Computed values

Compound & Space group & System & Functional & Remark & Result \\
\hline
Zn₃Hg₂SeTe₄ & Cm & I incorporated on the Te sublattice (site 3 of 4), 1 in 12 & r²SCAN & - & theoretical gap between filled and empty levels 0.000 eV \\
Hg₃SeTe₂ & Imm2 & - & HSE06 & - & theoretical gap between filled and empty levels 0.000 eV \\
chalcopyrite CdSnAs2 & I-42d & Fe substituting for Cd, 1 in 8 & HSE03 & - & theoretical gap between filled and empty levels 0.130 eV; net spin moment of the cell 4 μB; largest spin moment on one atom 3.553 μB \\
KRb₃S₂ & P4̄m2 & Bi incorporated on the S sublattice, 1 in 8 & SCAN0 & - & theoretical gap between filled and empty levels 1.752 eV; net spin moment of the cell 1 μB \\
GaCuMg₂S₄ & I4̄2m & Pt incorporated on the Cu sublattice, 1 in 5 & GW (G0W0@r2SCAN) & - & theoretical gap between filled and empty levels 1.508 eV \\
TlCdCl3 & Imma & Hg substituting for Tl, 1 in 6 & DD-RSH-CAM & - & theoretical gap between filled and empty levels 2.200 eV; net spin moment of the cell 1 μB; largest spin moment on one atom 0.531 μB \\
HfSr₃Ge₂O₉ & P3̄m1 & P incorporated on the O sublattice (next to 1 Ge and 1 Hf), 1 in 27 & PBEsol & - & theoretical gap between filled and empty levels 0.650 eV \\
zinc-blende mercuric selenide & F4̄3m & Ti incorporated on the Hg sublattice, 1 in 16 & HSE06 & doubtful: the moment doesn't fit the electron count, so bands are partly filled on this k-mesh & theoretical gap between filled and empty levels 0.000 eV; net spin moment of the cell 1.75 μB; largest spin moment on one atom 1.337 μB \\
SnTi₄Te₈ & R3̄m & - & HISS & - & theoretical gap between filled and empty levels 0.000 eV \\
BaSrPt & F-43m & Al substituting for Pt, 1 in 8 & r2SCAN+rVV10 & doubtful: the moment doesn't fit the electron count, so bands are partly filled on this k-mesh & theoretical gap between filled and empty levels 0.000 eV \\
pinchite (Hg₅O₄Cl₂) & - & neutral Hg vacancy (site 3 of 3), 44-atom cell & PBE0-1/3 & - & theoretical gap between filled and empty levels 2.105 eV; net spin moment of the cell 2 μB; largest spin moment on one atom 0.803 μB \\
LiLa2MoO6 & P21/c & neutral Mo vacancy, 40-atom cell & HSE03 & - & theoretical gap between filled and empty levels 1.266 eV; net spin moment of the cell 2 μB; largest spin moment on one atom 0.774 μB \\